fluorine-doped silicate glass (SiOF) with 7 at% F (Si36F8O68 supercell), one Ne atom, static, min.-energy site, 1 cell, d(center–nearest atom) = 3.03 Å in pristine glass, min. contact d(Ne···F) = 3.03 Å / r2SCAN+rVV10 (remark: the glass is a bond-switching model) / q_Bader(Ne): -0.01 e / maximum atomic displacement of the glass: 0.01 Å / ΔE_strain of the amorphous host: 0.00 eV